Calculated properties

transition-state theory on rev-vdW-DF2//r2SCAN+rVV10 gives the reaction [C8H17O3P]H* + Hf(NMe2)4 → [C8H17O3P]Hf(NMe2)3* + HNMe2 (Hf(NMe2)4 = tetrakis(dimethylamido)hafnium) at a full inhibitor layer of octylphosphonic acid (bound by OctPO3H2 + OH* → PC8H18O3* + H2O; 4.1 per nm²), less one molecule per cell, on amorphous SiO$_2$ with 4.1×10¹⁴ OH/cm² (1.45 nm² supercell, gas pressure 10 Pa) (remark: not checked against measurements; a higher saddle may lie on the way; an unconfirmed saddle; one patch of a glass that a learned potential made; the reference layer relaxed to a lower form; the separated products may be too high; the slab has a lower form; with estimated vibrations) a log10 of the net rate per site in s⁻¹, ignoring competing reactions (150 °C) of -0.5, a log10 of the net rate per site in s⁻¹, ignoring competing reactions (250 °C) of -1.0 and a log10 of the net rate per site in s⁻¹, ignoring competing reactions (350 °C) of -1.3. transition-state theory on rev-vdW-DF2//r2SCAN+rVV10 gives the reaction [C6H7N]* + HfCl4 → [C6H7N]·HfCl4* at a full inhibitor layer of aniline (bound by aniline → C6H6N* + H*; 1.7 per nm²) on bare amorphous HfO2 (1.19 nm² cell, gas at 10 Pa) (remark: not checked against measurements; an unconfirmed saddle; one patch of a glass that a learned potential made; the product can fall back, so it assumes a further step that takes 1 s; with estimated vibrations) a log10 of the net rate per site in s⁻¹, ignoring competing reactions (150 °C) of -5.6, a log10 of the net rate per site in s⁻¹, ignoring competing reactions (250 °C) of -4.5 and a log10 of the net rate per site in s⁻¹, ignoring competing reactions (350 °C) of -3.8. transition-state theory on r2SCAN+rVV10 gives the reaction O-H* + Ru(acac)2(CO)2 → O-Ru(acac)(CO)2* + Hacac (Ru(acac)2(CO)2 = bis(acetylacetonato)dicarbonylruthenium) on amorphous Al$_2$O$_3$ with 7.2×10¹⁴ OH/cm² (2.22 nm² supercell, gas pressure 10 Pa) (remark: this method missed its lab check on sticking probabilities; one patch of a glass that a learned potential made; the slab has a lower form) a log10 of the net rate per site in s⁻¹, ignoring competing reactions (150 °C) of -9.0, a log10 of the net rate per site in s⁻¹, ignoring competing reactions (250 °C) of -6.9, a log10 of the net rate per site in s⁻¹, ignoring competing reactions (350 °C) of -5.8 and a log10 of the net rate per site in s⁻¹, ignoring competing reactions (450 °C) of -5.2. transition-state theory on r2SCAN+rVV10 predicts that the reaction Al(iBu)3 → C12H26Al* + H* (by C-H scission; Al(iBu)3 = triisobutylaluminium) at a full inhibitor layer of butanethiol (bound by BuSH → C4H9S* + ½ H2; 6.1 per nm²), less one molecule per cell, on clean W(110) (1.48 nm² supercell, gas pressure 10 Pa) (remark: not checked against measurements; an unconfirmed saddle; assumes that the H is carried off; the reference layer relaxed to a lower form; with estimated vibrations) has a log10 of the net rate per site in s⁻¹, ignoring competing reactions (150 °C) of -8.4, a log10 of the net rate per site in s⁻¹, ignoring competing reactions (250 °C) of -7.5 and a log10 of the net rate per site in s⁻¹, ignoring competing reactions (350 °C) of -6.9. transition-state theory on optB88-vdW//r2SCAN+rVV10 gives the reaction [C8H17O3P]H* + Hf(NMe2)4 → [C8H17O3P]Hf(NMe2)3* + HNMe2 (Hf(NMe2)4 = tetrakis(dimethylamido)hafnium) at a full inhibitor layer of octylphosphonic acid (bound by OctPO3H2 → PC8H18O3* + ½ H2; 5.4 per nm²) on clean Cu(111) (1.48 nm² supercell, gas pressure 10 Pa) (remark: not checked against measurements; from a constrained structure, not a true saddle; the final products' energy is unknown; with estimated vibrations) a log10 of the net rate per site in s⁻¹, ignoring competing reactions (150 °C) of -113.2, a log10 of the net rate per site in s⁻¹, ignoring competing reactions (250 °C) of -92.6 and a log10 of the net rate per site in s⁻¹, ignoring competing reactions (350 °C) of -78.6. transition-state theory on optB88-vdW//r2SCAN+rVV10 gives the reaction [C6H5O3P]H* + MoCl5 → [C6H5O3P]MoCl4* + HCl at a full inhibitor layer of phenylphosphonic acid (bound by PhPO3H2 → PC6H6O3* + ½ H2; 4.5 per nm²), less one molecule per cell, on clean (100) surface of TiN (1.78 nm² supercell, gas pressure 10 Pa) (remark: not checked against measurements; an unconfirmed saddle; each molecule is taken to wait as the bound ion; the adsorbed precursor is ionized, so this holds only at about one per cell; with estimated vibrations) a log10 of the net rate per site in s⁻¹, ignoring competing reactions (250 °C) of -9.8, a log10 of the net rate per site in s⁻¹, ignoring competing reactions (400 °C) of -5.3 and a log10 of the net rate per site in s⁻¹, ignoring competing reactions (550 °C) of -4.0. transition-state theory on HSE06-D3(BJ)//r2SCAN+rVV10 gives the reaction N-H* + Ru(dmbd)(CO)3 → N-Ru(CO)3(dmbd·H)* (Ru(dmbd)(CO)3 = tricarbonyl(2,3-dimethylbutadiene)ruthenium) on (NH$_2$ + H)/Si(100)-(2×1) (1 NH$_2$ and 1 H per dimer, all NH$_2$ on the same side of the row) (1.18 nm² supercell, gas pressure 10 Pa) (remark: r2SCAN+rVV10 missed its lab check on sticking probabilities; a lower path may exist; the product can fall back, so it assumes a further step that takes 1 s; with estimated vibrations) a log10 of the net rate per site in s⁻¹, ignoring competing reactions (150 °C) of -21.0, a log10 of the net rate per site in s⁻¹, ignoring competing reactions (250 °C) of -19.8, a log10 of the net rate per site in s⁻¹, ignoring competing reactions (350 °C) of -19.0 and a log10 of the net rate per site in s⁻¹, ignoring competing reactions (450 °C) of -18.4. transition-state theory on rev-vdW-DF2//r2SCAN+rVV10 gives the reaction CoCp2 → C10H9Co* + H* (by C-H scission; CoCp2 = bis(cyclopentadienyl)cobalt) at a full inhibitor layer of bis(dimethylamino)dimethylsilane (bound by SiMe2(NMe2)2 → SiC6H17N2* + ½ H2; 1.9 per nm²) on bare Ru(0001) (1.57 nm² cell, gas at 10 Pa) (remark: not checked against measurements; assumes that the H is carried off; the inhibitors move aside, over an unknown barrier; with estimated vibrations) a log10 of the net rate per site in s⁻¹, ignoring competing reactions (150 °C) of -6.1, a log10 of the net rate per site in s⁻¹, ignoring competing reactions (250 °C) of -5.1 and a log10 of the net rate per site in s⁻¹, ignoring competing reactions (350 °C) of -4.4. transition-state theory on optB88-vdW//r2SCAN+rVV10 gives the reaction [C6H5N]H* + InCp → [C6H5N]In* + CpH (InCp = (cyclopentadienyl)indium) at a full inhibitor layer of aniline (bound by aniline → C6H6N* + ½ H2; 2.6 per nm²) on clean Mo(110) (1.54 nm² supercell, gas pressure 10 Pa) (remark: not checked against measurements; an unconfirmed saddle; with estimated vibrations) a log10 of the net rate per site in s⁻¹, ignoring competing reactions (150 °C) of -11.4, a log10 of the net rate per site in s⁻¹, ignoring competing reactions (250 °C) of -9.3 and a log10 of the net rate per site in s⁻¹, ignoring competing reactions (350 °C) of -7.8. transition-state theory on ωB97M-V//r2SCAN+rVV10 predicts that the reaction N-H* + Mn(iPr-amd)2 → N-Mn(iPr-amd)* + HiPr-amd (Mn(iPr-amd)2 = bis(N,N'-diisopropylacetamidinato)manganese) on a-Si$_3$N$_4$ surface bearing 4.3 NH$_2$ groups and 4.3 NH groups per nm² (2.33 nm² supercell, gas pressure 10 Pa) (remark: r2SCAN+rVV10 missed its lab check on sticking probabilities; a higher saddle may lie on the way; its edge-sharing tetrahedra may be unusually reactive; one patch of a glass that a learned potential made; the adsorbed molecule has a nearly broken bond; the slab has a lower form) has a log10 of the net rate per site in s⁻¹, ignoring competing reactions (150 °C) of 3.5, a log10 of the net rate per site in s⁻¹, ignoring competing reactions (250 °C) of 3.6, a log10 of the net rate per site in s⁻¹, ignoring competing reactions (350 °C) of 3.4 and a log10 of the net rate per site in s⁻¹, ignoring competing reactions (450 °C) of 3.2. transition-state theory on r2SCAN+rVV10 predicts that the reaction Mo(NtBu)2(NMe2)* + H2 → MoH(NtBu)(NHtBu)(NMe2)* on amorphous MoO3 with 4.1 OH per nm² (a model of molybdenum's native oxide), carrying the product of O-H* + Mo(NtBu)2(NMe2)2 → O-Mo(NtBu)2(NMe2)* + HNMe2 (1.46 nm² supercell, gas pressure 10 Pa) (remark: not checked against measurements; from a constrained structure, not a true saddle; one patch of a glass that a learned potential made; the product can fall back, so it assumes a further step that takes 1 s; with estimated vibrations) has a log10 of the net rate per site in s⁻¹, ignoring competing reactions (150 °C) of -9.9, a log10 of the net rate per site in s⁻¹, ignoring competing reactions (250 °C) of -7.3, a log10 of the net rate per site in s⁻¹, ignoring competing reactions (350 °C) of -7.2 and a log10 of the net rate per site in s⁻¹, ignoring competing reactions (450 °C) of -7.6. transition-state theory on HSE06-D3(BJ)//r2SCAN+rVV10 gives the reaction O-H* + Ru(EtCp)(NC4H4) → O-Ru(NC4H4)* + EtCpH (Ru(EtCp)(NC4H4) = (ethylcyclopentadienyl)(pyrrolyl)ruthenium) on amorphous Ta$_2$O$_5$ with 4.7×10¹⁴ OH/cm² (1.27 nm² supercell, gas pressure 10 Pa) (remark: r2SCAN+rVV10 missed its lab check on sticking probabilities; one patch of a glass that a learned potential made; the slab has a lower form) a log10 of the net rate per site in s⁻¹, ignoring competing reactions (150 °C) of -20.3, a log10 of the net rate per site in s⁻¹, ignoring competing reactions (250 °C) of -13.0, a log10 of the net rate per site in s⁻¹, ignoring competing reactions (350 °C) of -8.1 and a log10 of the net rate per site in s⁻¹, ignoring competing reactions (450 °C) of -5.1.